Q: What does GAM give for V3SnN (Pm-3m)?
A: The density of states within about 0.2 eV of the Fermi level is 1.081 states/eV per atom.

Task: estimate the DFT (PBEsol) result for tetragonal NbTi5C3N3 (P4mm).
Answer: formation energy -1.37 eV per atom

Task: estimate the DFT (r2SCAN) result for hexagonal KSrCO3F (P-6m2) (-1% biaxial strain in the (0001) plane).
Answer: strain normal to the (0001) plane 0.349 %

Q: What does PET-OMat-S (machine-learned potential) give for Ca6Mg2CuAg3 (I4mm)?
A: The formation energy is -0.18 eV per atom.

Q: What does TASK give for trigonal In2Ga2STe3 (P3m1)?
A: The electron effective mass is 0.21 electron masses.

Q: What does mBJ give for Cu2Al2S3Te (C2) (+2.25% biaxial strain in the (100) plane)?
A: The calculated smallest direct gap is 1.801 eV.

Task: estimate the DFT (PBEsol) result for Zn7SeS5Te (Cm).
Answer: electron effective mass 0.14 electron masses

Q: What does BEEF-vdW give for monoclinic Pb4SSe2Te (P2/m) (-1.6% biaxial strain in the (001) plane)?
A: The volume is 31.0 Å³ per atom.

Q: What does Stillinger-Weber (force field) give for orthorhombic CdZnSeTe (Pmm2) (+1% biaxial strain in the (001) plane)?
A: The volume is 28.3 Å³ per atom.

Q: What does DFT (r2SCAN) give for cubic ScNiSn (F-43m)?
A: The density of states within about 0.2 eV of the Fermi level is 0.983 states/eV per atom, the mean Fermi velocity is 3.123 10⁵ m/s, the shear modulus (Hill average) is 47.33 GPa, the Young's modulus (Hill average) is 123.2 GPa, the elastic constant C11 is 187.9 GPa and the elastic constant C12 is 61.41 GPa.

Task: estimate the PET-MAD-S 1.6 (machine-learned potential) result for orthorhombic WTi3CN (Amm2).
Answer: shear modulus (Hill average) 104.2 GPa, Young's modulus (Hill average) 271.6 GPa, Poisson's ratio (Hill average) 0.303, longitudinal speed of sound in a polycrystal 6.853 km/s, transverse speed of sound in a polycrystal 3.640 km/s and elastic Debye temperature 522.7 K

Q: What does PET-OMat-S (machine-learned potential) give for rhombohedral Pb4CdSe2Te3 (R3m)?
A: The bulk modulus is 42 GPa.

Task: estimate the DFT (r2SCAN) result for trigonal TaTi5C6 (P-3m1).
Answer: density of states within about 0.4 eV of the Fermi level 0.198 states/eV per atom

Q: What does OFR2 give for rhombohedral BaCO3 (R3m) (+0.5% biaxial strain in the (0001) plane)?
A: The calculated band gap is 4.69 eV.

Q: What does DFT (PBEsol) give for tetragonal TiRuFeAl (I-4m2)?
A: The lattice constant a is 4.179 Å, the lattice constant c is 5.912 Å, the density is 7.454 g/cm³, the mean distance to the nearest neighbour is 2.559 Å and the mean distance from Ru to its 8 nearest neighbours is 2.560 Å.

Task: estimate the DFT (PBEsol) result for Cd3Zn4S7 (R3m).
Answer: elastic constant C13 46.62 GPa, elastic constant C33 127.9 GPa, elastic constant C44 20.70 GPa, Poisson's ratio (Hill average) 0.340, longitudinal speed of sound in a polycrystal 4.732 km/s and transverse speed of sound in a polycrystal 2.328 km/s